Stillinger-Weber (force field) gives ordered ZnTe$_{0.5}$Se$_{0.5}$ (Cm, monoclinic) an isotropic shear modulus μ (Hill approximation) of 31.46 GPa, a Young's modulus (Voigt–Reuss–Hill average) of 82.70 GPa and a highest Gamma-point phonon wavenumber of the calculated cell of 319.2 cm-1.